DFT results

## hafnium titanium oxide HfTi3O8 (I-42m)
PBE0 results
remark: doubtful: it includes the strain energy of another functional's geometry
mixing energy relative to HfO2 and TiO2 in the P42/nmc structure: -10.69 meV/atom